| Crystal | Space group | Case | Functional | Remark | Result |
|---|---|---|---|---|---|
| BaIr2BP | I4mm | C substituting for B, 1 in 5 | r2SCAN | - | substitutional energy 1.87 eV |
| Zn2SSe | Pmm2 | Te on the S site (site 1 of 3), substitution level 1/6 | r2SCAN | - | length of lattice vector a 3.952 Å; cell parameter along the b axis 3.953 Å; unit cell dimension c 16.74 Å; average nearest-neighbor distance at the 4-coordinate dopant site 2.578 Å; per-atom volume change ΔV/V0 3.375 % |
| CdHg2S3 | Cmc21 | (100) slab, d_slab = 18.6 Å | r2SCAN | - | mean NN distance 2.497 Å; slab thickness between the outermost nuclei 16.74 Å; shortest interatomic distance 2.355 Å |
| FePt2Sn4 | P-1 | Ru on the Fe site, substitution level 1/4 | HSE06 | - | substitutional energy -0.13 eV |
| InCrO2 | R-3m | (11-20) slab, d_slab = 4.5 Å | HSE06 | doubtful: it includes the strain energy of another functional's geometry | surface energy 1.71 J m-2 |
| SrZn2 | P63/mmc | (10-10) surface, 10.0 Å film | HSE06 | doubtful: it includes the strain energy of another functional's geometry | surface energy 0.51 J m-2 |
| Mg2Al3GaTe8 | C2 | - | LDA | doubtful: it includes the strain energy of another functional's geometry | energy of mixing ΔE_mix (reference states: MgGa2Te4 and MgAl2Te4, both in space group I-4) 1.714 meV per atom |
| Hf2GaC | R-3m | (11-20) slab, d_slab = 6.5 Å | r2SCAN | - | workfunction 3.32 eV |
| BiAlTe3 | P21/m | - | HLE17 | - | computed VBM–CBM gap 0.58 eV |
| BaMgIn3 | I-4m2 | (100) slab, d_slab = 9.5 Å | mTASK | - | workfunction 3.12 eV |
| Ta3Mo | P21/m | (001) slab, d_slab = 11.0 Å | rev-vdW-DF2 | doubtful: it includes the strain energy of another functional's geometry | surface energy 3.09 J m-2 |
| Cu2HfS2Se | C2/m | (001) slab, d_slab = 13.3 Å | r2SCAN | - | conduction band minimum below the vacuum level 3.82 eV |
| Mg2Pt | I4/mcm | (101) slab, d_slab = 6.3 Å | LDA | doubtful: it includes the strain energy of another functional's geometry | surface energy 1.30 J m-2 |
| TiMoC2 | R-3m | vanadium on the Mo site, substitution level 1/7 | r2SCAN | - | substitutional energy -1.04 eV |
| MnTiVSe4 | P1 | Cd on the Ti site, substitution level 1/4 | HSE06 | - | length of lattice vector a 3.711 Å; cell parameter along the b axis 6.433 Å; unit cell dimension c 7.142 Å; average nearest-neighbor distance at the 6-coordinate dopant site 2.769 Å; per-atom volume change ΔV/V0 2.575 % |
| Cd3Hg2STe4 | R3m | (11-20) slab, d_slab = 6.8 Å | LDA | - | conduction band minimum below the vacuum level 4.18 eV |